PBE+D3(BJ) run on InGa3Se3S (P3m1), +4.5% uniaxial strain along [1-100], other dimensions held finished: lowest optical phonon at the zone centre (negative if imaginary) = 17.23 cm⁻¹
DFT (PBE) run on rhombohedral Li7Ag2N3 (R-3m, no. 166) finished: lowest optical phonon at the zone centre (negative if imaginary) = -135.6 cm⁻¹
DFT (PBE) run on Pb6SnS7 (R-3) finished: lowest optical phonon at the zone centre (negative if imaginary) = 49.46 cm⁻¹
optB88-vdW run on tetragonal BaSnO2 (P4mm, no. 99), keeping the PbSnO2 lattice finished: lowest optical phonon at the zone centre (negative if imaginary) = 110.3 cm⁻¹
PET-OMAD-S (machine-learned potential) run on orthorhombic TiNbSi4 (Amm2, no. 38) finished: lowest optical phonon at the zone centre (negative if imaginary) = 158.6 cm⁻¹
MACE-MPA-0 (machine-learned potential) run on cubic BaSrZrPbO6 (F-43m, no. 216) finished: lowest optical phonon at the zone centre (negative if imaginary) = -160.7 cm⁻¹
DFT (LDA) run on hexagonal TaTe2 (P6_3/mmc, no. 194) finished: lowest optical phonon at the zone centre (negative if imaginary) = 28.54 cm⁻¹
SevenNet-0 (machine-learned potential) run on orthorhombic TiIr3O8 (Cmmm, no. 65) finished: lowest optical phonon at the zone centre (negative if imaginary) = 109.0 cm⁻¹
PET-OMat-S+D3(BJ) (machine-learned potential) run on FeTeS (Pmn21) finished: lowest optical phonon at the zone centre (negative if imaginary) = 115.1 cm⁻¹
PBE+D3 run on hexagonal PbSiC2 (P6_3mc, no. 186) finished: lowest optical phonon at the zone centre (negative if imaginary) = 56.75 cm⁻¹
PET-MAD-S 1.6 (machine-learned potential) run on rhombohedral VAl5 (R-3c, no. 167) finished: lowest optical phonon at the zone centre (negative if imaginary) = 160.3 cm⁻¹
DFT (PBEsol) run on HfSeTe, 2D form, under an in-plane biaxial strain of +1.5% finished: lowest optical phonon at the zone centre (negative if imaginary) = 93.48 cm⁻¹
DFT (LDA) run on Cd2AsI, 2D form, keeping the Cd2AsBr lattice finished: lowest optical phonon at the zone centre (negative if imaginary) = 32.74 cm⁻¹
MACE-MPA-0 (machine-learned potential) run on trigonal Fe3Co2Ni (P-3m1, no. 164) finished: lowest optical phonon at the zone centre (negative if imaginary) = 129.9 cm⁻¹
rev-vdW-DF2 run on orthorhombic PbSe (Cmcm, no. 63), +2.4% axial strain in the [100] direction finished: lowest optical phonon at the zone centre (negative if imaginary) = 26.63 cm⁻¹
PET-OMAD-S (machine-learned potential) run on rhombohedral Pb8S6SeTe (R-3m, no. 166) finished: lowest optical phonon at the zone centre (negative if imaginary) = 21.76 cm⁻¹
PET-OMAD-S (machine-learned potential) run on rhombohedral Ti5V2C2N5 (R3m, no. 160) finished: lowest optical phonon at the zone centre (negative if imaginary) = 105.2 cm⁻¹
DFT (PBEsol) run on CdCl2, 2D form, uniaxially strained in-plane by +1%, normal to a shortest lattice vector finished: lowest optical phonon at the zone centre (negative if imaginary) = 123.9 cm⁻¹
DFT (PBEsol) run on tetragonal TiNbCN (P4/mmm, no. 123) finished: lowest optical phonon at the zone centre (negative if imaginary) = 236.4 cm⁻¹
DFT (LDA) run on tetragonal SnO finished: lowest optical phonon at the zone centre (negative if imaginary) = 115.6 cm⁻¹
PET-MAD-S 1.6+D3(BJ) (machine-learned potential) run on AlH3 (R-3c), at 4.5 GPa finished: lowest optical phonon at the zone centre (negative if imaginary) = 288.3 cm⁻¹
DFT (PBEsol) run on 1T-PdTe2 finished: lowest optical phonon at the zone centre (negative if imaginary) = 74.84 cm⁻¹
DFT (PBEsol) run on hexagonal LaIr5 (P6/mmm, no. 191) finished: lowest optical phonon at the zone centre (negative if imaginary) = 38.56 cm⁻¹
PET-OMat-S (machine-learned potential) run on monoclinic MgCdW2O8 (P2, no. 3) finished: lowest optical phonon at the zone centre (negative if imaginary) = 93.44 cm⁻¹